Computed values

formula  symmetry  method  remark  magnetic moment [μB/atom]
RhRu₂La₂Ge  C2/m  r²SCAN  the magnetic order is undecided  0.04
ordered Cs₀.₆Li₀.₄I  Pnma  r²SCAN  -  0.00
PtCuO₂  Cmme  r2SCAN+U  -  0.00
V2CS2  R-3m  r²SCAN  -  0.00
AlIr₂Mn₃  Fd-3m  r²SCAN  -  0.01
Ba5CuC2O2  Pm  r²SCAN  the magnetic order is undecided  0.03
MnTi₆Ge  F4₁32  r²SCAN  -  0.00
PtCoBaO₄  P-1  r2SCAN+U  the magnetic order is undecided  0.21
Ga₃TiSi₂  P6₃22  r²SCAN  -  0.00
FeAg₂O₄  Fddd  r²SCAN  -  0.00
Ni₂La₅As  P4/mmm  r²SCAN  -  0.00
Cr₄Sb₂P₃  P2₁/m  r2SCAN+rVV10  -  0.00
Mn₂ZnNa₈O₃F₈  Cm  r2SCAN+U  -  0.00
Ge₂Te  R-3m  r2SCAN+rVV10  -  0.00
Ga3TiS6  P-31m  r2SCAN+rVV10  the magnetic order is undecided  0.00
InCu₅O₄  Pbcn  r²SCAN  -  0.00
AuCuAgNaS₂  P4/nmm  r²SCAN  -  0.00
TaCuF₈  P2/c  r2SCAN+rVV10  the magnetic order is undecided  0.20
Hf₃GaN₅  I-4m2  r²SCAN  the magnetic order is undecided  0.03
Ti₂YO₅  C2/c  r2SCAN+U  -  0.00
FeVSiO5  C2/c  r2SCAN+U  -  0.38
Na3PbTi2(CN2)6  R3  r²SCAN  the magnetic order is undecided  0.04
MoTi₃N₅  P2₁/m  r²SCAN  -  0.00
Ag3NSeO3  R3c  HSE  -  0.00
GeSi₂Se₆  I-42d  r2SCAN+rVV10  -  0.00
Sn₄Fe₄Ti₃Sc  Pm  r²SCAN  -  0.01
ZnCr₃N  P-4m2  r²SCAN  -  0.00
PtCa₂GeP₄  C2/c  r²SCAN  -  0.00
Ruddlesden-Popper SrLa2Al2O7  I4/mmm  r²SCAN  -  0.00
Zn₄CuY  P-6m2  r²SCAN  -  0.00
Bi₃Ni₃Ti₂  Fddd  r2SCAN+rVV10  -  0.00
In₂Zn₃N₄  R3m  r²SCAN  -  0.00